{"formula": "surface reaction MoHO2Br(ads) + H(ads) → MoO2Br(ads) + H2(ads) on Mo(110)", "xc": "harmonic transition-state theory on RPBE//rev-vdW-DF2", "log10 of the forward rate constant in s⁻¹ (200 °C, per site at unit coverages)": 2.0, "log10 of the forward rate constant in s⁻¹ (300 °C, per site at unit coverages)": 4.1, "log10 of the forward rate constant in s⁻¹ (400 °C, per site at unit coverages)": 5.5, "log10 of the backward rate constant in s⁻¹ (300 °C, per site at unit coverages)": 9.3}
{"formula": "ordered Hf0.5Zr0.5O2", "sg": "Pc", "case": "F–F defect pair (F_{O}–F_{O}), chemically ordered alloy, most stable configuration at every charge state", "xc": "HSE06", "remark": "the pair may not be bound; not checked against measurements", "lowest principal value of the elastic dipole (positive if it expands the crystal) (charge +2, Fermi level at the valence band top) [eV]": -3.0, "middle principal value of the elastic dipole (positive if it expands the crystal) (charge +2, Fermi level at the valence band top) [eV]": 3.8, "highest principal value of the elastic dipole (positive if it expands the crystal) (charge +2, Fermi level at the valence band top) [eV]": 5.5}
{"formula": "elemental silicon (Si)", "case": "substitutional Au (Au_{Si}), charge +1, spin 1, about Cs symmetry, nucleus: Si with 4 Si at 2.35 to 2.36 Å, 5.91 Å from the atom with the most spin, mean of 3 alike", "xc": "r2SCAN on HSE06 geometries", "remark": "the ground state is unsure", "net spin on the atom (in its Voronoi cell) [electrons]": 0.032}
{"formula": "hydrogen interstitial (H_i) in low-density amorphous InGaZnO4, density 4.75 g/cc", "case": "Ga–H configuration (1.56 Å), 2.65 Å between H and the closest O, charge state q = -1", "xc": "r2SCAN", "remark": "a learned potential made the glass; this method's wavenumbers just missed their lab check", "highest harmonic wavenumber of H [cm-1]": 1916, "Bader charge of H [e]": -0.38}
{"formula": "(2×2)-O/Ru(0001) (0.25 ML, hcp hollow)", "case": "Ta atom (bonded to 5 Cl, and to O of the surface) of intact adsorbed TaCl5, surface coverage 0.99 nm⁻²", "xc": "r2SCAN+rVV10", "shortest bond length Ta-Cl [Å]": 2.31, "longest bond length Ta-Cl [Å]": 2.64, "bond length Ta-O (to the surface) [Å]": 2.01, "height above the adsorbate-free surface's top heavy atom [Å]": 1.6}
{"formula": "rutile (titania)", "case": "H–H defect pair (H_{i}–H_{i}), charge 0, spin 1, about C1 symmetry, nucleus: Ti with 6 O at 1.98 to 2.04 Å, with the most spin", "xc": "r2SCAN on HSE06 geometries", "remark": "hardly checked against measurements for such a metal; much of the isotropic part may be the PAW potential's error; the orbital term is left out, and may be large; in a test radical the isotropic part was over 25% off the all-electron value", "isotropic ⁴⁷Ti hyperfine coupling a [MHz]": 4.65}
{"formula": "coordination of the H2NSO3⁻ anion to [Cu(H2O)4]⁺ in water to yield neutral [Cu(H2NSO3)(H2O)3] and release one H2O", "case": "ligand, in any protonation state: sulfamate", "xc": "ωB97M-V/SMD//B3LYP-D4 with 12 explicit outer waters", "remark": "this method missed its lab check; the method's mean absolute error on like measurements is 1.8 log units", "log10 of the binding constant at 25 °C": 3.6, "standard Gibbs energy of reaction at 25 °C [kJ/mol]": -20.4}
{"formula": "gas-phase dissociation Si(O)MeF → SiMeF + O", "xc": "CCSD(T)//ωB97X-D3(BJ)", "remark": "not checked against measurements", "bond dissociation energy at 0 K [eV]": 6.19}
{"formula": "gaseous NO3", "case": "name: the neutral radical of the nitrato ligand", "xc": "r2SCAN-D4//ωB97X-D3(BJ)", "remark": "this method's mean absolute error is over its lab check's limit", "adiabatic electron affinity [eV]": 3.56}
{"formula": "dried amorphous SiO2, with strained, exposed Si and 1.4 free OH per nm²", "case": "BCl3 adsorbed, 1.45 nm² cell, gas at 10 Pa", "xc": "transition-state theory on ωB97M-V//r2SCAN+rVV10", "remark": "not checked against measurements; one patch of a glass that a learned potential made; the slab has a lower form", "log10 of the equilibrium fractional coverage by the intact molecule, ignoring reactions (250 °C)": -7.0}
{"formula": "H_i in a-In-Zn-O (In:Zn = 1:3)", "case": "N = 153 atoms, sample 5", "xc": "HSE06", "remark": "a learned potential made the glass; not checked against measurements; the RPA puts such levels lower in energy", "transition level below conduction band (+1/-1, between each charge's most stable site, counting only the hydride at -1) [eV]": -1.23, "transition level below conduction band (+1/-1, between each charge's most stable site) [eV]": -0.81}
{"formula": "aluminium nitride (AlN)", "case": "Ru on the Al site (Ru_{Al}), q = +1, defect density 1×10²⁰ cm⁻³, without phonon-carrier scattering, orientational average", "xc": "HSE06 (partly with r2SCAN force constants) + T-matrix and Boltzmann transport", "remark": "the same calculation in r2SCAN missed its lab check on dopants that give free carriers; the defect's scattering is probably a little low; from a small supercell, whose images affect the defect strongly", "reduction of the lattice thermal conductivity at 300 K [%]": 61, "added thermal resistivity at 300 K [m K/kW]": 4.7}
{"formula": "amorphous In-Ga-Zn-O (In:Ga:Zn = 3:1:2)", "case": "Zn atom (bonded to 4 O; 3.82 Å from the defect) at an O vacancy holding one H (charge +1; as H on metal; the missing O was bonded to 2 In and 2 Zn; nearest metals Zn at 1.8 Å, In at 2.1 Å, In at 2.5 Å, Zn at 2.6 Å and In at 3.1 Å)", "xc": "HSE06 on r2SCAN geometries", "remark": "such values missed their lab check; a learned potential made the glass", "quadrupole coupling C_Q of ⁶⁷Zn [MHz]": 19.8}
{"formula": "Al at the Cu(111)/3C-SiC(111) coincidence interface with Si-terminated SiC", "case": "interfacial solute density of one atom per 0.72 nm², 13:9 surface cells in coincidence at 13.9°, SiC side strained by -1.4% and -1.4%", "xc": "r2SCAN", "remark": "not checked against measurements; an idealized interface, with no sites tried inside the SiC; the conductor would break within itself first; includes a transfer of charge that parted faces wouldn't have", "free-surface segregation energy from a substitutional site in bulk Cu (negative if bound) (solute on the SiC fracture surface) [eV]": -0.47}
{"formula": "OH-terminated amorphous Al2O3 (7.2 OH nm⁻²)", "case": "MoOF4 adsorbed on a full inhibitor layer of aniline (bound by aniline + OH* → C6H6N* + H2O; 4.5 per nm²), at a gas pressure of 10 Pa, in a 1.11 nm² simulation cell", "xc": "transition-state theory on rev-vdW-DF2//r2SCAN+rVV10", "remark": "not checked against measurements; one patch of a glass that a learned potential made; the slab has a lower form; with estimated vibrations", "log10 of the equilibrium fractional coverage by the intact molecule, ignoring reactions (400 °C)": -9.9}
{"formula": "V_O defect in amorphous In-Ga-Zn oxide, In/Ga/Zn = 1/2/1", "case": "N = 171 atoms, sample 8", "xc": "HISS + transition-state theory with r2SCAN prefactors", "remark": "a learned potential made the glass; not checked against measurements; corrected for the glass's own relaxation", "log10 of the defect's diffusivity in cm²/s (charge +2, at 100 °C)": -20.1, "log10 of the defect's diffusivity in cm²/s (charge +2, at 200 °C)": -16.1, "log10 of the defect's diffusivity in cm²/s (charge +2, at 300 °C)": -13.5, "log10 of the defect's diffusivity in cm²/s (charge +2, at 400 °C)": -11.8}
{"formula": "the third transition state in the aqueous cleavage of the Si-N bond of SiCl(OH)2-NHSiH3 (a cluster model of nitride with leftover Cl) by H3PO4", "case": "3 further explicit waters, etchant at 1 mol/L, associative path; at this point: Si-N breaks", "xc": "B3LYP-D4/C-PCM", "Si-N distance (bond to the leaving group) [Å]": 2.738, "magnitude of the imaginary frequency [cm-1]": 84}
{"formula": "a free-standing (110) film of 10 cation layers cut from rock salt (Fm-3m) MgO", "case": "2×2 cell, with 1 NH3 taken up on each face per 50 Å² cell", "xc": "r2SCAN+rVV10", "remark": "not checked against measurements", "mean bond length in cation layer 1 (counted from the surface, mean of both faces) [Å]": 2.030, "mean bond length in cation layer 2 (counted from the surface, mean of both faces) [Å]": 2.077, "mean bond length in cation layer 3 (counted from the surface, mean of both faces) [Å]": 2.095, "mean bond length in cation layer 4 (counted from the surface, mean of both faces) [Å]": 2.093, "mean bond length in cation layer 5 (counted from the surface, mean of both faces) [Å]": 2.094}
{"formula": "a free-standing (001) film of 3 cation layers cut from polar orthorhombic (Pca21) HfO2", "case": "polar axis c, with 2 H2O taken up on each face and 1 × (H⁺ taken off on the positive face and H⁺ added on the negative face) per 26 Å² cell", "xc": "HSE06 on r2SCAN+rVV10 geometries", "remark": "not checked against measurements", "surface energy (mean of both faces, relative to the crystal and free H2O at 0 K) [J/m2]": -0.1, "energy relative to the bulk monoclinic (P21/c) phase and free H2O at 0 K [meV per cation]": 17.3, "energy of the crystal that it was cut from relative to the bulk monoclinic (P21/c) phase [meV per cation]": 72.4, "energy change from the bare film (per cell, taking up H2O, negative if favorable) [eV]": -7.753}
{"formula": "CoO adsorbate on Co(0001)", "xc": "detailed balance with unit sticking on optB88-vdW//rev-vdW-DF2", "remark": "the same calculation in rev-vdW-DF2 missed its lab check on binding energies", "log10 of the desorption rate constant in s⁻¹ (200 °C)": -30.1, "log10 of the desorption rate constant in s⁻¹ (300 °C)": -21.9, "log10 of the desorption rate constant in s⁻¹ (400 °C)": -16.2}
{"formula": "S solute at the Σ3 (112)[1-10] STGB in fcc Cu", "case": "0.63 nm² per solute atom", "xc": "RPBE", "remark": "only its sign in r2SCAN was checked against measurements", "Rice-Wang change in the work of separation per solute atom (negative if embrittling) (solute at its most stable site on either fracture surface) [eV]": -1.85}
{"formula": "beta-trisilicon tetranitride", "case": "Rh on the Si site (Rh_{Si})", "xc": "r2SCAN with HSE06 band edges", "remark": "a further charge may be stable", "highest stable charge [e]": 1}
{"formula": "gaseous TaBr4", "case": "name: tantalum tetrabromide", "xc": "binary-encounter-Bethe (BEB) theory on Hartree-Fock orbitals with an ωB97M-V threshold", "remark": "not checked against measurements; Hartree-Fock's electronic state may differ from DFT's", "peak total electron-impact ionization cross section [Å²]": 19.0, "electron energy at the peak of the ionization cross section [eV]": 64}
{"formula": "bixbyite indium sesquioxide", "case": "Cr on the In site (Cr_{In}), at the In site with 6 O neighbors (average distance 2.19 Å), spin moment 1 μB in the +2 charge state and 2 μB in the +1 charge state", "xc": "r2SCAN + one-dimensional multiphonon theory with HSE06 coupling", "remark": "the host also self-traps holes; the repulsion is overstated; such values missed their lab check badly, and real capture can be far faster", "direct multiphonon capture cross-section at 300 K (hole capture at charge +1) [cm²]": 1.6e-22}
{"formula": "InGaZnO4 (space group R3m) doped with 3.1×10²¹ cm⁻³ Ta on 25% of the Ga sites", "case": "gallium and zinc occupying different crystal layers, neutral dopant superlattice, r2SCAN cell parameters of the undoped host, SOC excluded", "xc": "HSE06 on r2SCAN geometries", "remark": "not checked against measurements; dopant states pin the Fermi level, so the carrier count is an estimate", "shift of the valence band edge on doping (aligned at the host's cores) [eV]": -0.236, "spectral weight kept by the valence band edge [%]": 88, "share of the valence band edge on Ta [%]": 0.7, "spin splitting of the valence band edge (minority minus majority) [eV]": 0.004, "shift of the conduction band edge on doping (aligned at the host's cores) [eV]": -0.435, "spectral weight kept by the conduction band edge [%]": 96}
{"formula": "germanium (Ge)", "case": "C–H defect pair (C_{Ge}–H_{i}), N↑ − N↓ equivalent to 1 μB at q = 0 and 0 μB at q = -1, higher-lying local minimum at q = -1", "xc": "DD-r2SCAN", "transition level above valence band (0/-1) [eV]": 0.54, "transition level below conduction band (0/-1) [eV]": 0.16}
{"formula": "gas-phase metathesis Si(CH3)3(N(CH3)2) + Zn(C2H5)2 → Si(CH2CH3)(CH3)2(N(CH3)2) + Zn(C2H5)(CH3)", "xc": "transition-state theory with Eckart tunneling on PW6B95-D3(BJ)//ωB97X-D3(BJ)", "remark": "not checked against measurements", "log10 of the rate constant in cm³ molecule⁻¹ s⁻¹ (100 °C, high-pressure limit)": -38.3, "log10 of the rate constant in cm³ molecule⁻¹ s⁻¹ (200 °C, high-pressure limit)": -34.0, "log10 of the rate constant in cm³ molecule⁻¹ s⁻¹ (300 °C, high-pressure limit)": -31.1, "log10 of the rate constant in cm³ molecule⁻¹ s⁻¹ (400 °C, high-pressure limit)": -29.0}
{"formula": "a-SiC:H (42 at.% H, Si40C44H60)", "case": "reaction Si-C + HF → Si-F + H-C of one molecule with one Si-C bond, for cleavage of one typical Si–C bond of length 1.89 Å, Si center bound to 4 C, departing C bound to 2 H and 2 Si, angles at C of 105°, 107° and 115° to the bond", "xc": "r2SCAN+rVV10", "remark": "the glass is a bond-switching model", "zero-point correction to the energy of the molecule beside the bond before it reacts (relative to the free gas and the empty glass) [eV]": 0.06, "zero-point correction to the reaction energy (from the free gas and the empty glass) [eV]": 0.12}
{"formula": "gas-phase dissociative ionization e⁻ + Hguan → CH3CHNC(N(CH3)2)NHCH(CH3)2 + CH3⁺ + 2 e⁻", "case": "parent molecule: N,N'-diisopropyl-N'',N''-dimethylguanidine", "xc": "B2GP-PLYP-D3(BJ)//ωB97X-D3(BJ)", "remark": "this method's mean absolute error is over its lab check's limit", "thermochemical threshold energy at 0 K [eV]": 12.96}
{"formula": "vacant O site in amorphous Ga2O3", "case": "N = 180 atoms, sample 2", "xc": "r2SCAN + transition-state theory", "remark": "a learned potential made the glass; not checked against measurements", "log10 of the defect's diffusivity in cm²/s (at 100 °C, Fermi level at the conduction band minimum, with trapping at charge 0)": -26.6, "log10 of the defect's diffusivity in cm²/s (at 200 °C, Fermi level at the conduction band minimum, with trapping at charge 0)": -21.2, "log10 of the defect's diffusivity in cm²/s (at 300 °C, Fermi level at the conduction band minimum, with trapping at charge 0)": -17.8, "log10 of the defect's diffusivity in cm²/s (at 400 °C, Fermi level at the conduction band minimum, with trapping at charge 0)": -15.5}
{"formula": "amorphous In-Ga-Zn-O (In:Ga:Zn = 1:3:2)", "case": "O atom (bonded to 1 In and 3 Zn; 3.34 Å from the defect) at interstitial H (charge -1; as H on metal; nearest metals Zn at 1.7 Å, In at 1.8 Å, Ga at 2.8 Å, In at 3.2 Å and Zn at 3.2 Å)", "xc": "LAK on r2SCAN geometries", "remark": "such values missed their lab check; a learned potential made the glass; the structure isn't a minimum in HSE06; usually not the lowest form at this charge", "quadrupole coupling C_Q of ¹⁷O [MHz]": 1.59}
{"formula": "NbCoSi", "sg": "Pnma", "case": "r2SCAN-relaxed structure, b < a < c", "xc": "r2SCAN + spin-orbit coupling", "ballistic conductance per area (across the (111) plane) [×10¹⁵ S/m²]": 0.174}